Within r²SCAN, Ga5Sc4Y (space group P4/mmm) is found to have a Sc–Ga nearest-neighbor distance of 2.89 Å and an Y–Ga nearest-neighbor distance of 3.07 Å.